First-principles data

| Formula | Case | Theory | Mean Mo-C bond length [Å] | Shortest intermolecular C-H contact [Å] | Shortest intermolecular O-H contact [Å] | Shortest intermolecular H-H contact [Å] | Shortest intermolecular Mo-O contact [Å] |
|---|---|---|---|---|---|---|---|
| solid Mo(C15H22)(CO)3 (C15H22 has SMILES Cc1ccc2c(c1)C(C)(C)CCCC2C) | molecular crystal, space group P212121, 4 formula units per primitive cell, hypothetical packing copied from the Cr analogue | rev-vdW-DF2 | 2.248 | 2.65 | 2.41 | 2.22 | 4.35 |